DFT results

When CdAlSbS (R3m) is calculated with G0W0 from r2SCAN (with r2SCAN's spin-orbit coupling added), the computed minimum direct band gap (G0W0+SOC) is 1.12 eV and the computed Eg,dir − Eg (G0W0+SOC) is 0.00 eV.
We ran G0W0 from r2SCAN (with r2SCAN's spin-orbit coupling added) on SbAsSe₃ (P2₁/c, No. 14) and found that its computed minimum direct band gap (G0W0+SOC) is 1.97 eV and its computed Eg,dir − Eg (G0W0+SOC) is 0.05 eV.
When La₄Bi₂O₉ (P1, No. 1) is calculated with G0W0 from r2SCAN (with r2SCAN's spin-orbit coupling added), the computed minimum direct band gap (G0W0+SOC) is 4.20 eV and the computed Eg,dir − Eg (G0W0+SOC) is 0.18 eV.
We ran G0W0 from r2SCAN (with r2SCAN's spin-orbit coupling added) on Ag₂MgGeO₄ (Pc, No. 7) and found that its computed minimum direct band gap (G0W0+SOC) is 2.61 eV and its computed Eg,dir − Eg (G0W0+SOC) is 0.14 eV.
When CaHg₂Te₃ (Cc, No. 9) is calculated with G0W0 from r2SCAN (with r2SCAN's spin-orbit coupling added), the computed minimum direct band gap (G0W0+SOC) is 0.84 eV and the computed Eg,dir − Eg (G0W0+SOC) is 0.04 eV.
We ran G0W0 from r2SCAN (with r2SCAN's spin-orbit coupling added) on CsLaCdS3 (Cmcm) and found that its computed minimum direct band gap (G0W0+SOC) is 4.06 eV and its computed Eg,dir − Eg (G0W0+SOC) is 0.00 eV.
We ran G0W0 from r2SCAN (with r2SCAN's spin-orbit coupling added) on AlAsO₃ (Pnma, No. 62) and found that its computed minimum direct band gap (G0W0+SOC) is 5.43 eV and its computed Eg,dir − Eg (G0W0+SOC) is 0.07 eV.
We ran G0W0 from r2SCAN (with r2SCAN's spin-orbit coupling added) on Sr₂Bi₂O₂S₃ (C2/m, No. 12) and found that its computed minimum direct band gap (G0W0+SOC) is 2.05 eV and its computed Eg,dir − Eg (G0W0+SOC) is 0.09 eV.
We ran G0W0 from r2SCAN (with r2SCAN's spin-orbit coupling added) on Rb2HgTe2 (Ibam) and found that its computed minimum direct band gap (G0W0+SOC) is 2.45 eV and its computed Eg,dir − Eg (G0W0+SOC) is 0.12 eV.
We ran G0W0 from r2SCAN (with r2SCAN's spin-orbit coupling added) on Zn2Te3O8 (C2/c) and found that its computed minimum direct band gap (G0W0+SOC) is 5.43 eV and its computed Eg,dir − Eg (G0W0+SOC) is 0.00 eV.
When CsYCdSe₃ (Cmcm, No. 63) is calculated with G0W0 from r2SCAN (with r2SCAN's spin-orbit coupling added), the computed minimum direct band gap (G0W0+SOC) is 3.64 eV and the computed Eg,dir − Eg (G0W0+SOC) is 0.00 eV.
When Lu₂PdO₄ (Cmce, No. 64) is calculated with G0W0 from r2SCAN (with r2SCAN's spin-orbit coupling added), the computed minimum direct band gap (G0W0+SOC) is 1.98 eV and the computed Eg,dir − Eg (G0W0+SOC) is 0.03 eV.
When InSbSe (Pm, No. 6) is calculated with G0W0 from r2SCAN (with r2SCAN's spin-orbit coupling added), the computed minimum direct band gap (G0W0+SOC) is 1.83 eV and the computed Eg,dir − Eg (G0W0+SOC) is 0.27 eV.
When Tl₂CdBr₂Cl₂ (I4/mmm, No. 139) is calculated with G0W0 from r2SCAN (with r2SCAN's spin-orbit coupling added), the computed minimum direct band gap (G0W0+SOC) is 4.75 eV and the computed Eg,dir − Eg (G0W0+SOC) is 0.31 eV.
When Li5AlSi2O8 (P21) is calculated with G0W0 from r2SCAN, the computed minimum direct band gap (G0W0+SOC) is 8.35 eV and the computed Eg,dir − Eg (G0W0+SOC) is 0.00 eV.
When LiLa₄AuO₈ (Cmmm, No. 65) is calculated with G0W0 from r2SCAN (with r2SCAN's spin-orbit coupling added), the computed minimum direct band gap (G0W0+SOC) is 3.79 eV and the computed Eg,dir − Eg (G0W0+SOC) is 0.00 eV.